Calculated properties

When unstrained AgAlS2 (chalcopyrite, I-42d) is measured, the band gap is 3.13 eV. PBE0@PBE predicts that silver thioaluminate (P3m1, no. 156) (+2% uniaxial deformation along [1-100], cell otherwise fixed) has a calculated energy gap of 3.6 eV.
MS2 gives alpha-bismuth iron oxide (remark: not the ground state) a calculated energy gap of 0.0 eV.